Calculated properties

interstitial H in amorphous In-Ga-Zn oxide (In:Ga:Zn = 1:3:6), mean over samples, Fermi level at the conduction band minimum, against ½H2
functional: HISS
remark: a learned potential made the glass; not checked against measurements
formation energy at the most stable site (charge +1): -0.52 eV
formation energy at the most stable site (charge -1, counting only the hydride at -1): -0.24 eV

H_i defect in amorphous Ga-Zn oxide, cation ratio Ga:Zn = 1:5, 150-atom supercell, sample 5, E_F at the CBM, referenced to ½H2
functional: HISS
remark: a learned potential made the glass; not checked against measurements; includes a lasting rearrangement of the glass
formation energy at the most stable site (charge -1, as a hydroxyl beside two trapped electrons): -0.07 eV

O-site vacancy in 1:2 In:Ga amorphous oxide (cation atomic ratio), 180-atom supercell, sample 8, E_F at the CBM, referenced to ½O2
functional: HSE06
remark: a learned potential made the glass; not checked against measurements; corrected for the glass's own relaxation
formation energy at the most stable site (charge +2): 2.06 eV

an O vacancy in amorphous In-Ga-Zn oxide (In:Ga:Zn = 2:1:3), 162-atom sample no. 1, Fermi level at the conduction band minimum, against ½O2
functional: HSE06
remark: a learned potential made the glass; not checked against measurements
formation energy at the most stable site (charge +2): 0.97 eV
formation energy at the most stable site (charge 0): 2.27 eV

H_i defect in amorphous In-Zn oxide, cation ratio In:Zn = 2:1, 168-atom supercell, sample 1, E_F at the CBM, referenced to ½H2
functional: HSE06 (relaxed in HSE06)
remark: a learned potential made the glass; not checked against measurements
formation energy at the most stable site (charge +1): -1.40 eV
formation energy at the most stable site (charge -1, counting only the hydride at -1): 1.04 eV

interstitial H in amorphous InGaZnO4 of low density (5.53 g/cm³), 168-atom sample no. 2, Fermi level at the conduction band minimum, against ½H2
functional: HSE06 (relaxed in HSE06)
remark: a learned potential made the glass; not checked against measurements
formation energy at the most stable site (charge +1): -0.98 eV
formation energy at the most stable site (charge -1, counting only the hydride at -1): 0.72 eV

H interstitial in amorphous In-Ga-Zn-O (In:Ga:Zn = 1:1:2), 162-atom supercell, sample 2, E_F at the CBM, referenced to ½H2
functional: HSE06 (relaxed in HSE06)
remark: a learned potential made the glass; not checked against measurements
formation energy at the most stable site (charge +1): -0.73 eV
formation energy at the most stable site (charge -1, counting only the hydride at -1): 0.26 eV

V_O defect in amorphous In-Ga-Zn oxide, In/Ga/Zn = 2/3/1, 174-atom supercell, sample 7, E_F at the CBM, referenced to ½O2
functional: HSE06 (relaxed in HSE06)
remark: a learned potential made the glass; not checked against measurements
formation energy at the most stable site (charge +2): 2.12 eV
formation energy at the most stable site (charge 0): 2.54 eV

H_i defect in amorphous In-Zn oxide, cation ratio In:Zn = 1:5, 150-atom supercell, sample 3, E_F at the CBM, referenced to ½H2
functional: r²SCAN
remark: a learned potential made the glass; not checked against measurements
formation energy at the most stable site (charge +1): -1.29 eV
formation energy at the most stable site (charge -1, counting only the hydride at -1): 0.51 eV

an O vacancy in amorphous In-Zn oxide (In:Zn = 5:1), 174-atom sample no. 2, Fermi level at the conduction band minimum, against ½O2
functional: HISS
remark: a learned potential made the glass; not checked against measurements
formation energy at the most stable site (charge +2): 2.47 eV
formation energy at the most stable site (charge 0): 2.34 eV

H interstitial in amorphous In-Ga-Zn-O (In:Ga:Zn = 1:1:4), 156-atom supercell, sample 6, E_F at the CBM, referenced to ½H2
functional: HSE06
remark: a learned potential made the glass; not checked against measurements
formation energy at the most stable site (charge +1): -0.99 eV
formation energy at the most stable site (charge -1, counting only the hydride at -1): 0.65 eV
formation energy at the most stable site (charge -1, as a hydroxyl beside two trapped electrons): 0.44 eV

H interstitial in amorphous In-Ga-Zn-O (In:Ga:Zn = 2:1:1), 171-atom supercell, sample 7, E_F at the CBM, referenced to ½H2
functional: HSE06
remark: a learned potential made the glass; not checked against measurements; includes a lasting rearrangement of the glass
formation energy at the most stable site (charge -1, as a hydroxyl beside two trapped electrons): -0.17 eV